{"compound": "LaPt2Sn2", "space_group": "P21/m", "method": "r²SCAN", "nearest-neighbour bond length d(Pt–Sn) [angstrom]": 2.63, "nearest-neighbour bond length d(La–Pt) [angstrom]": 3.14}
{"compound": "MoTlH2Br8", "space_group": "#2", "method": "HSE06", "theoretical minimum direct band gap [eV]": 1.07}
{"compound": "SnIn3Te4", "space_group": "#139", "method": "r2SCAN+rVV10", "density of states at the Fermi level [per eV per atom]": 0.39}
{"compound": "TiHf3Sb2As2", "space_group": "#156", "method": "r²SCAN", "absorption cross section per particle volume (C_abs/V) for a small sphere immersed in water, 400 to 700 nm [μm²/μm³]": 13, "absorption cross section per particle volume (C_abs/V) for a small sphere immersed in water, 700 to 1350 nm [μm²/μm³]": 6.0}
{"compound": "Pd2SrSb", "space_group": "#166", "method": "r²SCAN", "average QTAIM charge of Sr [e]": 1.44, "average QTAIM charge of Pd [e]": -0.63, "average QTAIM charge of Sb [e]": -0.18}
{"compound": "CrKCs2Cl6", "space_group": "#225", "method": "r2SCAN+U+rVV10", "zz component of the Cs electric-field-gradient tensor in its principal axis system [×10²¹ V/m²]": 0.00, "zz component of the K electric-field-gradient tensor in its principal axis system [×10²¹ V/m²]": 0.00, "zz component of the Cr electric-field-gradient tensor in its principal axis system [×10²¹ V/m²]": 0.00, "zz component of the Cl electric-field-gradient tensor in its principal axis system [×10²¹ V/m²]": 11.3, "asymmetry parameter of the electric field gradient at Cl": 0.00, "magnitude of the Cl quadrupole coupling constant [MHz]": 22.2}
{"compound": "Sn2CdBeAs4", "space_group": "#121", "method": "r2SCAN+rVV10", "average QTAIM charge of Be [e]": 1.57, "average QTAIM charge of Cd [e]": 0.52, "average QTAIM charge of Sn [e]": 0.83, "average QTAIM charge of As [e]": -0.94}
{"compound": "HfFe", "space_group": "Pm-3m", "method": "r²SCAN", "average volume per atom [Å^3/atom]": 15.4}